TiO2 (anatase), film orientation: (101), biaxial strain: +3%, space group: C2/m, axes: ideal anatase cell; PBEsol (remark: the same calculation in r2SCAN+rVV10 missed its lab check; r2SCAN+rVV10 missed a lab check of how strain shifts anatase's soft mode); soft-mode frequency along a: 268 cm-1; soft-mode frequency along b: 133 cm-1; soft-mode frequency along c: 309 cm-1; soft-mode share of the ionic permittivity along a: 0.74; soft-mode share of the ionic permittivity along b: 0.97; soft-mode share of the ionic permittivity along c: 0.96